Calculated properties

At the GGA-PBEsol level, the band of the bend of OH bonded to Si (mixed with the Si-O stretch of OH bonded to Si; motion of the slab's own bonds; the lower in wavenumber of 2 such; one mode per cell) at the reacting site before the step O-H* + SiCl4 → O-SiCl3* + HCl on a-SiO2 (4.1 OH/nm²) (in-plane cell area of 1.5 nm²) (remark: not checked against measurements; one small patch, and a learned potential made the glass; less sure, as it couples to atoms that were held; rough, from few k-points) shows an in-plane infrared intensity Ix + Iy per cell of 380 km/mol.
At the GGA-PBEsol level, the band of the symmetric Si-Cl stretch of Cl bonded to Si (mixed with the Si-Si stretch of SiH bonded to two Cl and Si; one mode per cell) at the reacting site after the step SiHCl3(g) → SiHCl2* + Cl* (at two bonded surface atoms (bare Si and bare Si)) on otherwise H-covered Si(110) (1.3 nm² cell) (remark: not checked against measurements; the product may have lower forms) shows an infrared band strength per cell for out-of-plane polarisation of 31 km/mol.